Computed values

| compound | system | method | remark | stable charge with the Fermi level at the VBM of 4H-SiC [e] | stable charge with the Fermi level at the CBM of 4H-SiC [e] |
|---|---|---|---|---|---|
| near-interface C dangling bond (3 × Si back bonds) with SH added, SiO2 on polar 4H-SiC faces | 1.0 Å into the 4H-SiC from its (000-1) carbon-face interface with SiO2 (interface 2) | HSE06 | one site in one model; shallow levels aren't counted; a lower structure may be missing; a nearby site is lower; a lower state of another sort isn't counted; its depth differs with its charge | 1 | 0.00 |